First-principles data

Crystal & Case & Method & Remark & In 3d core-level binding energy shift relative to the In average in the defect-free film [eV] \\
\hline
a-InGaZnO₄ (cooling rate 270 K/ps) & In atom (with a share of the trapped electrons; neighbours O at 2.07, 2.07 and 2.14 Å; nearest metal In at 2.66 Å; 2.84 Å from the defect) at an O vacancy holding one H (charge -1; as H on metal; the missing O was bonded to 1 In, 1 Ga and 1 Zn; nearest metals Zn at 1.5 Å, Ga at 2.0 Å, In at 2.8 Å, In at 3.2 Å and Ga at 3.3 Å) & r2SCAN ΔSCF & not checked against measurements; a learned potential made the glass; it may ionize in a larger cell; metals trap two of the electrons, and in HSE06 such forms are almost never as stable as charge +1; without the cell's charged background, about 0.2 eV higher per unit of positive charge & -0.46 \\